{"compound": "ordered In₀.₈Al₀.₂P₀.₆As₀.₄", "space_group": "#119", "method": "MACE-MPA-0 (machine-learned potential)", "compression modulus [GPa]": 66}